crystal & symmetry & case & method & remark & result \\
\hline
α-PdCl2(110) & - & reaction Pd* + en(g) → Pd(en)* (en = ethylenediamine) at a top Pd atom (originally bonded to 4 Cl), 1.55 nm² cell & r2SCAN+rVV10 & not checked against measurements & reaction energy ΔE for taking up the ligand -1.57 eV \\
the aqueous cleavage of the W-N bond of WO2(OH)-NHWO2OH (a cluster model of the oxidised surface of a nitride of W) by H3PO4 & - & 3 further explicit waters, etchant at 1 mol/L, a path on which the metal first binds the new group & ωB97M-V/C-PCM//B3LYP-D4 & this method missed its lab check; the vibrations don't confirm a saddle; the metal has fewer neighbors than in many solids, so may react far more easily than its film; the metal may hold too few waters; ωB97M-V's barriers on metals are below measured ones; forms with a further bridge, which can be much lower, were left out & Gibbs free energy barrier at 25 °C (largest rise from the reactants or any preceding minimum) 37.5 kJ mol⁻¹; log10(k$_{Eyring}$/s⁻¹) per bond at 25 °C with 1 mol/L etchant 6.2 \\
gallium nitride & - & vacancy-S pair (V$_{\mathrm{N}}$–S$_{\mathrm{N}}$), charge +1, spin 1/2, about C1 symmetry, nucleus: Ga with 4 N at 1.94 to 1.95 Å, 5.46 Å from the atom with the most spin & HSE06 hybrid DFT & - & C$_Q$(⁶⁹Ga) 2.94 MHz; quadrupolar asymmetry parameter η$_Q$ 0.79; net unpaired spin inside the atomic Voronoi polyhedron 0.006 electrons; integrated s spin density inside the atomic PAW sphere 0.002 electrons; l = 1 component of the spin population in the atom's PAW sphere 0.003 electrons; atomic d spin population ρ$_d$ (PAW sphere) 0.001 electrons \\
amorphous HfOF2 & - & reaction Hf* + 4 F* + SiH4(g) → Hf vacancy + HfHF3(g) + SiH3F(g) at a top Hf atom (originally bonded to 6 F), 1.39 nm² cell & rev-vdW-DF2//r2SCAN+rVV10 & r2SCAN+rVV10 missed its lab check on which materials etch; one site of one small amorphous model & energy of the overall reaction per atom removed 3.23 eV \\
N_O + H near the interface of amorphous HfO$_2$ on amorphous In$_3$GaZn$_2$O$_8$ & - & 0.5 angstroms inside the In$_3$GaZn$_2$O$_8$ (amorphous) from interface 1 & r2SCAN meta-GGA & one site in one model; the glass itself may hold the carrier; the passivant doesn't stay bonded at the defect; includes a wider rearrangement of the stack; the same calculation in HSE06 missed its lab check & (+6/0) charge transition level above the a-In$_3$GaZn$_2$O$_8$ VBM 0.39 eV \\
aqueous conversion of [Pb(C3H4N2)2(H2O)2]²⁺ (distorted seesaw, singlet, ligand bound by 2 ring N, protonated at ring N ×2) to [Pb(C3H4N2)2(H2O)]²⁺ (trigonal pyramidal, singlet, ligand bound by 2 ring N, protonated at ring N ×2) & - & balanced by liquid water; ligand, in any protonation state: imidazole & r2SCAN-D4/SMD//B3LYP-D4 with no outer waters & not checked against measurements & standard Gibbs free energy change at 25 °C 0.5 kJ mol⁻¹ \\
CdMg$_3$Te$_4$ & No. 215 & Au replacing Cd (Au$_{\mathrm{Cd}}$), ordered alloy & HSE06 hybrid DFT & a further charge may be stable & most positive stable charge state 0.00 e; lowest stable charge state -1 e \\
substitutional S at an Al site of the coincidence interface joining Al-terminated θ-phase CuAl$_2$(001) to N-terminated WC-structured TaN(0001) & - & one impurity atom per 1.08 nm², near-coincidence match of 3:15 surface cells, in-plane rotation 15°, misfit accommodated by straining TaN 0.1% and -3.7% & RPBE & the same calculation in r2SCAN missed its lab check; an idealized interface, with no sites tried inside the TaN; the fracture surfaces are metastable; may depend strongly on the coverage; the conductor would break within itself first & free-surface minus interface segregation energy per solute atom (Rice-Wang, negative = embrittling), with the solute on the CuAl$_2$ fracture surface -1.20 eV \\
initially adsorbate-free monoclinic WO$_3$(001) after uptake of 5.5 HCl per nm² & - & removal of one surface atom as WO2Cl2(g), 1.08 nm^2 surface supercell & RPBE//r2SCAN+rVV10 & not checked against measurements; an upper bound & ΔE$_{rem}$ (minimum over sites found, any ligands supplied by the surface) 0.78 eV \\
V_Ge near the SiO$_2$/Si$_{0.5}$Ge$_{0.5}$(001) interface with Si$_{0.5}$Ge$_{0.5}$ coherently strained to Si & - & 9.1 Å deep on the Si$_{0.5}$Ge$_{0.5}$ side of interface 2, site with 2 Ge and 2 Si bonds, E$_F$ = E$_{VBM}$(Si$_{0.5}$Ge$_{0.5}$), μ from Ge & HSE06 hybrid DFT & one site in one model; not checked against measurements & E^f (q = +1) 3.80 eV; E^f (q = 0) 3.45 eV; E^f (q = -3) 5.10 eV; E^f (q = -4) 6.40 eV \\
indium gallium oxide (amorphous, 1 In per 2 Ga) & - & O atom (bonded to 1 In and 2 Ga; 2.51 Å from the defect) at interstitial H (charge -1; as H on metal; nearest metals Ga at 1.8 Å, In at 2.1 Å, In at 2.4 Å, In at 3.3 Å and Ga at 3.5 Å) & LAK on r2SCAN geometries & such values missed their lab check; a learned potential made the glass; usually not the lowest form at this charge; includes a lasting rearrangement of the glass & ¹⁷O quadrupole coupling constant (C_Q) 5.01 MHz \\
ZrO2/SiO2 on Si(001) & - & interstitial H (charge +1; 7.8 Å into the Si from the Si/SiO2 interface at the channel's lower face; nearest its centre are H at 0.0 Å, Si at 1.6 Å and Si at 1.6 Å) in a stack & PBEsol on HSE06 geometries & atoms' shifts narrowly missed their lab check; one small model of the interface & initial-state contribution to the defect-induced Si 2p binding-energy shift of an atom 4.1 Å from the defect's center 0.26 eV \\